First-principles data

According to r²SCAN, aluminum phosphide (AlP) (P63/mmc) has a mean atomic volume of 19.6 Å^3/atom.